Computed values

We ran DFT (PBEsol) on CSi$_3$ (P3m1) and found that its minimum optical phonon frequency ω$_{min}$ at the Γ point (imaginary modes negative) is 94.64 cm-1.
When a sheet of SnSe$_2$ (-1.2% uniaxial strain in its plane, at right angles to a shortest lattice vector) is calculated with PET-OMat-S (machine-learned potential), the minimum optical phonon frequency ω$_{min}$ at the Γ point (imaginary modes negative) is 103.8 cm-1.
When YSeH (P-6m2) (+1.2% uniaxial strain along [11-20]) is calculated with DFT (PBEsol), the minimum optical phonon frequency ω$_{min}$ at the Γ point (imaginary modes negative) is 188.7 cm-1.
When Ni3Si (Pm-3m) (-1% biaxial strain in the (001) plane) is calculated with GFN1-xTB (tight binding), the minimum optical phonon frequency ω$_{min}$ at the Γ point (imaginary modes negative) is -37.91 cm-1.
When ScGaAl2S6 (R3) is calculated with MACE-MPA-0 (machine-learned potential), the minimum optical phonon frequency ω$_{min}$ at the Γ point (imaginary modes negative) is 104.8 cm-1.
We ran DFT (LDA) on phenacite-type Ge$_3$N$_4$ and found that its minimum optical phonon frequency ω$_{min}$ at the Γ point (imaginary modes negative) is 112.9 cm-1.
We ran DFT (LDA) on ordered Ga$_{0.5}$Al$_{0.5}$Sb (C2/m) and found that its minimum optical phonon frequency ω$_{min}$ at the Γ point (imaginary modes negative) is 42.84 cm-1.
We ran EAM (force field) on TiAgAl$_2$ (P4/mmm) (at 4.5 GPa) (remark: doubtful: it relaxed to a cell whose proportions differ from the given one's by over 8%) and found that its minimum optical phonon frequency ω$_{min}$ at the Γ point (imaginary modes negative) is 133.1 cm-1.
When InGaAsSb (P3m1) (+3% shear strain between [0001] and [1-100]) is calculated with CHGNet 0.3.0 (machine-learned potential), the minimum optical phonon frequency ω$_{min}$ at the Γ point (imaginary modes negative) is 25.78 cm-1.
We ran DFT (PBEsol) on ScInC$_3$N$_6$ (R3c) and found that its minimum optical phonon frequency ω$_{min}$ at the Γ point (imaginary modes negative) is 63.72 cm-1.
When Hf$_3$S$_4$Se$_2$ (P3m1) is calculated with PBE+D3(BJ), the minimum optical phonon frequency ω$_{min}$ at the Γ point (imaginary modes negative) is 20.16 cm-1.
When In$_3$NPAs (P3m1) is calculated with DFT (LDA), the minimum optical phonon frequency ω$_{min}$ at the Γ point (imaginary modes negative) is 38.08 cm-1.
We ran SevenNet-0 (machine-learned potential) on TiV$_3$O$_8$ (P2/m) and found that its minimum optical phonon frequency ω$_{min}$ at the Γ point (imaginary modes negative) is -102.8 cm-1.
When BN (P6$_3$/mmc) (-1% biaxial strain in the (0001) plane) is calculated with rVV10, the minimum optical phonon frequency ω$_{min}$ at the Γ point (imaginary modes negative) is 36.57 cm-1.
When Li$_2$TaNbS$_6$ (Pmc2$_1$) is calculated with MACE-MPA-0 (machine-learned potential), the minimum optical phonon frequency ω$_{min}$ at the Γ point (imaginary modes negative) is 36.50 cm-1.
When CaMg$_7$Ge$_4$ (P-43m) (on the lattice of CaMg7Si4) is calculated with PET-OMAD-S+D3(BJ) (machine-learned potential), the minimum optical phonon frequency ω$_{min}$ at the Γ point (imaginary modes negative) is 110.8 cm-1.
When La2Si2O7 (P21/m) is calculated with DFT (r2SCAN), the minimum optical phonon frequency ω$_{min}$ at the Γ point (imaginary modes negative) is 57.09 cm-1, the average ε$_∞$ is 3.144 and the long-wavelength index of refraction (isotropic average) is 1.773. As measured, La2Si2O7 (phase not stated) has a refractive index of 1.752 (at 589 nm, least principal value).
We ran rVV10 on Pb$_2$SnI$_6$ (P-3m1) (+3% biaxial strain in the (0001) plane) and found that its minimum optical phonon frequency ω$_{min}$ at the Γ point (imaginary modes negative) is 16.29 cm-1.
When ScBAs$_2$ (Cm) is calculated with MACE-MPA-0 (machine-learned potential), the minimum optical phonon frequency ω$_{min}$ at the Γ point (imaginary modes negative) is 56.84 cm-1.
We ran PET-OMat-S (machine-learned potential) on MgZn2PSb (P4mm) and found that its minimum optical phonon frequency ω$_{min}$ at the Γ point (imaginary modes negative) is 15.66 cm-1.
We ran DFT (PBEsol) on OsPt$_2$Ni (P4/mmm) and found that its minimum optical phonon frequency ω$_{min}$ at the Γ point (imaginary modes negative) is 113.9 cm-1.
When Mg$_3$P$_2$ (P-3m1) is calculated with SevenNet-0 (machine-learned potential), the minimum optical phonon frequency ω$_{min}$ at the Γ point (imaginary modes negative) is 100.5 cm-1.
We ran DFT (r2SCAN) on In$_2$NP (P3m1) and found that its minimum optical phonon frequency ω$_{min}$ at the Γ point (imaginary modes negative) is 61.74 cm-1.
When Co2Ni3Si10 (I4/mmm) is calculated with PET-OMat-S (machine-learned potential), the minimum optical phonon frequency ω$_{min}$ at the Γ point (imaginary modes negative) is 85.15 cm-1.
When NaCd$_4$P$_3$ (R-3m) is calculated with PET-OMat-S (machine-learned potential), the minimum optical phonon frequency ω$_{min}$ at the Γ point (imaginary modes negative) is 14.38 cm-1.
We ran SevenNet-l3i5 (machine-learned potential) on SrCuPbO$_4$ (I4mm) and found that its minimum optical phonon frequency ω$_{min}$ at the Γ point (imaginary modes negative) is -73.76 cm-1.
We ran DFT (PBEsol) on a sheet of CaCuCl$_4$ and found that its minimum optical phonon frequency ω$_{min}$ at the Γ point (imaginary modes negative) is -154.9 cm-1.
We ran DFT (PBEsol) on Mg$_2$Cd$_2$CaZnO$_6$ (Cm) and found that its minimum optical phonon frequency ω$_{min}$ at the Γ point (imaginary modes negative) is 63.26 cm-1.
When ZnHgSeTe (P3m1) is calculated with Stillinger-Weber (force field), the minimum optical phonon frequency ω$_{min}$ at the Γ point (imaginary modes negative) is 56.52 cm-1.
When TiZnCu₂S₄ (Pmn2₁, #31) is calculated with MACE-MPA-0 (machine-learned potential), the minimum optical phonon frequency ω$_{min}$ at the Γ point (imaginary modes negative) is 56.16 cm-1.
When TlScF$_4$ (P4/mmm) is calculated with DFT (LDA), the minimum optical phonon frequency ω$_{min}$ at the Γ point (imaginary modes negative) is -72.60 cm-1.
When Au$_2$Se$_3$ (Fdd2) is calculated with MACE-MPA-0 (machine-learned potential), the minimum optical phonon frequency ω$_{min}$ at the Γ point (imaginary modes negative) is 41.15 cm-1.